Calculated properties

At the r2SCAN molecular dynamics level, the recoil ejection of AlF from the surface of initially bare Al(110), then modified (added F: 13.3 per nm²) (kick along the outward normal to the group AlF as a whole with ligands that it shared with its neighbours, which has 1 Al-Al, 5 Al-F and 1 F-Al bonds to the surface and whose Al lies 2.37 Å below the highest atom, 0.90 nm² cell at 0 K, one trajectory after a recoil of 12.36 eV) shows a force pulling the AlF back (at 103 fs) of 0.28 eV/Å and a force pulling the AlF back (at 129.15 fs) of 0.25 eV/Å.